At the DFT-PBEsol level, Y/F co-doped SrTiO₃ perovskite (1 Y replacing Ti and 1 F replacing O per 8 f.u.) (lowest-energy config. found, stress = 0, SG P1, pseudocubic a ≤ b ≤ c, single domain, 0 K, const. strain) (remark: the same calculation in r2SCAN+rVV10 missed its lab check; the field probably drives it into or near another form; the cell is polar, so this may be a frozen ferroelectric's response; omits the quantum motion that keeps real SrTiO3 non-polar) shows a differential permittivity along a averaged over fields from −1 to +1 MV/cm of 199, an electric-field-induced polarisation at 1 MV/cm along the stiffer of the ±a directions of 4.81 μC/cm², an energy storage density (ESD) at 1 MV/cm in the stiffer of the ±a directions of 2.25 J/cm³, a P_ind at 1 MV/cm along the more polarizable of +a and −a of 30.28 μC/cm² and an energy storage density (ESD) at 1 MV/cm in the softer of the ±a directions of 14.51 J/cm³.